{"compound": "gas-phase reaction Al(CH3CH(CH3)O)(CH3)2 + cyclo[NHSiH2NHSiH2] → Al(NHSiH2NHSiH2CH3)(CH3CH(CH3)O)(CH3)", "system": "second reactant: a molecular model of a silazane ring of two Si; surface modeled: silicon nitride", "method": "ωB97M-V//ωB97X-D3(BJ)", "Eckart tunneling factor at the highest transition state (100 °C)": 1, "Eckart tunneling factor at the highest transition state (200 °C)": 1, "Eckart tunneling factor at the highest transition state (300 °C)": 1, "Eckart tunneling factor at the highest transition state (400 °C)": 1}
{"compound": "the gas-phase protolysis Al(CH3)3 + (CH3)3CNH2 → Al((CH3)3CNH)(CH3)2 + CH4", "method": "ωB97M-V//ωB97X-D3(BJ)", "Eckart tunneling factor at the highest transition state (100 °C)": 3.5, "Eckart tunneling factor at the highest transition state (200 °C)": 2.2, "Eckart tunneling factor at the highest transition state (300 °C)": 1.8, "Eckart tunneling factor at the highest transition state (400 °C)": 1.5}
{"compound": "homogeneous gas reaction Ta(CH3)3Cl2 + SiH2 → Ta(SiH2CH3)(CH3)2Cl2 (bond insertion)", "method": "ωB97M-V//ωB97X-D3(BJ)", "Eckart tunneling factor at the highest transition state (100 °C)": 1, "Eckart tunneling factor at the highest transition state (200 °C)": 1, "Eckart tunneling factor at the highest transition state (300 °C)": 1, "Eckart tunneling factor at the highest transition state (400 °C)": 1}
{"compound": "gas-phase reaction CoCp2 + Si(OH)(NH2)3 → Co(OSi(NH2)3)Cp + CpH", "system": "second reactant: a molecular model of a silanol on nitride; surface modeled: silicon nitride", "method": "ωB97M-V//ωB97X-D3(BJ)", "remark": "another of the model's groups binds in the highest saddle, which may lie too low", "Eckart tunneling factor at the highest transition state (100 °C, quartet path)": 0.84, "Eckart tunneling factor at the highest transition state (200 °C, quartet path)": 0.84, "Eckart tunneling factor at the highest transition state (300 °C, quartet path)": 0.85, "Eckart tunneling factor at the highest transition state (400 °C, quartet path)": 0.86}
{"compound": "gas-phase silylation ScCp2Cl + SiH4 → Sc(SiH3)Cp2 + HCl", "method": "ωB97M-V//ωB97X-D3(BJ)", "Eckart tunneling factor at the highest transition state (100 °C)": 1, "Eckart tunneling factor at the highest transition state (200 °C)": 1, "Eckart tunneling factor at the highest transition state (300 °C)": 1, "Eckart tunneling factor at the highest transition state (400 °C)": 1}
{"compound": "gas-phase protolysis Ru(CH3)Cp(CO)2 + N2H4 → Ru(NH2NH)Cp(CO)2 + CH4", "method": "ωB97M-V//ωB97X-D3(BJ)", "Eckart tunneling factor at the highest transition state (100 °C)": 7, "Eckart tunneling factor at the highest transition state (200 °C)": 2.8, "Eckart tunneling factor at the highest transition state (300 °C)": 1.9, "Eckart tunneling factor at the highest transition state (400 °C)": 1.6}
{"compound": "the gas-phase protolysis MoCl5 + CH3CH(CH3)OH → Mo(CH3CH(CH3)O)Cl4 + HCl", "method": "ωB97M-V//ωB97X-D3(BJ)", "Eckart tunneling factor at the highest transition state (100 °C)": 1, "Eckart tunneling factor at the highest transition state (200 °C)": 1, "Eckart tunneling factor at the highest transition state (300 °C)": 1, "Eckart tunneling factor at the highest transition state (400 °C)": 1}
{"compound": "gas-phase reaction Al(CH3)3 + cyclo[OSiH2OSiH2OSiH2OSiH2] → Al(OSiH2OSiH2OSiH2OSiH2CH3)(CH3)2", "system": "second reactant: a molecular model of a siloxane ring of four Si; surface modeled: silica", "method": "ωB97M-V//ωB97X-D3(BJ)", "Eckart tunneling factor at the highest transition state (100 °C)": 1, "Eckart tunneling factor at the highest transition state (200 °C)": 1, "Eckart tunneling factor at the highest transition state (300 °C)": 1, "Eckart tunneling factor at the highest transition state (400 °C)": 1}
{"compound": "the gas-phase protolysis BCl3 + CH3OH → BCl2OCH3 + HCl", "method": "ωB97M-V//ωB97X-D3(BJ)", "Eckart tunneling factor at the highest transition state (100 °C)": 2.1, "Eckart tunneling factor at the highest transition state (200 °C)": 1.6, "Eckart tunneling factor at the highest transition state (300 °C)": 1.4, "Eckart tunneling factor at the highest transition state (400 °C)": 1.3}
{"compound": "gas-phase ligand exchange between GeCl4 and Zn(C2H5)2 to form GeCl3CH2CH3 and Zn(C2H5)Cl", "method": "ωB97M-V//ωB97X-D3(BJ)", "Eckart tunneling factor at the highest transition state (100 °C)": 1, "Eckart tunneling factor at the highest transition state (200 °C)": 1, "Eckart tunneling factor at the highest transition state (300 °C)": 1, "Eckart tunneling factor at the highest transition state (400 °C)": 1}
{"compound": "gas-phase reaction Hf(CH3)2Cp2 + SiH3OH → Hf(OSiH3)(CH3)Cp2 + CH4", "system": "second reactant: a molecular model of a lone silanol, in its smallest model; surface modeled: silica", "method": "ωB97M-V//ωB97X-D3(BJ)", "Eckart tunneling factor at the highest transition state (100 °C)": 1.2, "Eckart tunneling factor at the highest transition state (200 °C)": 1.1, "Eckart tunneling factor at the highest transition state (300 °C)": 1.1, "Eckart tunneling factor at the highest transition state (400 °C)": 1}
{"compound": "oxidative addition reaction [Rh(cod)(acac)] + H2 → [RhH2(cod)(acac)] in the gas phase", "system": "acac: acetylacetonate, cod: 1,5-cyclooctadiene", "method": "ωB97M-V//ωB97X-D3(BJ)", "Eckart tunneling factor at the highest transition state (100 °C)": 1.6, "Eckart tunneling factor at the highest transition state (200 °C)": 1.4, "Eckart tunneling factor at the highest transition state (300 °C)": 1.2, "Eckart tunneling factor at the highest transition state (400 °C)": 1.2}